DFT results

r²SCAN, against HSE06's band edges predicts that a Si dopant on a P site in BeGaPSe (R3m, No. 160) has a Si acceptor binding energy measured from the VBM of 0.38 eV and a depth of the deepest CTL from the closest band edge of 0.38 eV.

r²SCAN+rVV10, against HSE06's band edges gives a Si dopant on an As site in As2Mg2Sr (P-3m1, No. 164) a Si acceptor binding energy measured from the VBM of 0.56 eV and a depth of the deepest CTL from the closest band edge of 0.56 eV.

r²SCAN+rVV10, against HSE06's band edges gives Si on As's site in MgAl4As4Te (Cmc21) a Si acceptor binding energy measured from the VBM of 0.49 eV and a depth of the deepest CTL from the closest band edge of 0.49 eV.